{"compound": "Nb3VSe6(10-10) slab", "space_group": "P6322", "system": "Nb2Se4 termination above Nb2VSe4", "method": "r²SCAN", "workfunction [eV]": 4.46}
{"compound": "ErFe2Si2(001) slab", "space_group": "I4/mmm", "system": "Si termination above 2 Fe", "method": "r²SCAN", "workfunction [eV]": 4.62}
{"compound": "MgHf2In3", "space_group": "Cmmm", "system": "(110) surface, ending in In over In and Hf", "method": "r²SCAN", "workfunction [eV]": 4.31}
{"compound": "Ca5Ag3", "space_group": "I4/mcm", "system": "(101) surface, ending in Ca over Ag", "method": "r²SCAN", "workfunction [eV]": 2.75}
{"compound": "YAuGe(10-10) slab", "space_group": "P63mc", "system": "half a plane of Y termination above AuGe", "method": "r²SCAN", "workfunction [eV]": 2.43}
{"compound": "Sc5Rh(100) slab", "space_group": "C2/m", "system": "Sc termination above Sc and ScRh", "method": "r²SCAN", "workfunction [eV]": 3.08}
{"compound": "Cu5Si(10-10) slab", "space_group": "P-62m", "system": "half a plane of CuSi termination above 2 Cu", "method": "r²SCAN", "workfunction [eV]": 4.71}
{"compound": "Y2Ir3Al", "space_group": "R-3m", "system": "(01-12) surface, ending in IrAl over Y", "method": "r²SCAN", "workfunction [eV]": 4.24}
{"compound": "Ta5Mn(100) slab", "space_group": "P4/mmm", "system": "half a plane of Ta termination above Ta2Mn", "method": "r²SCAN", "workfunction [eV]": 3.45}
{"compound": "Ba8IrO2", "space_group": "C2/m", "system": "(001) surface, ending in O over Ba", "method": "r²SCAN+rVV10", "workfunction [eV]": 2.48}
{"compound": "Li(O2)4(02-21) slab", "space_group": "R-3m", "system": "4 O termination above 4 O", "method": "r²SCAN", "workfunction [eV]": 5.22}
{"compound": "BaZnSn2(010) slab", "space_group": "Cmcm", "system": "half a plane of Ba termination above Zn", "method": "r²SCAN", "workfunction [eV]": 2.40}
{"compound": "BaPd2Sb2(101) slab", "space_group": "P4/nmm", "system": "PdSb termination above PdSb and 2 Ba", "method": "r²SCAN", "workfunction [eV]": 4.37}
{"compound": "Co3Ge4(100) slab", "space_group": "C2/m", "system": "half a plane of Ge termination above Co", "method": "r²SCAN", "workfunction [eV]": 4.45}
{"compound": "NbFe4Ru", "space_group": "F-43m", "system": "(110) surface, ending in half a plane of Fe over NbFe2Ru", "method": "r²SCAN", "workfunction [eV]": 4.07}
{"compound": "CaY4Ag5(101) slab", "space_group": "P4/mmm", "system": "YAg termination above YAg and CaAg", "method": "r²SCAN", "workfunction [eV]": 3.41}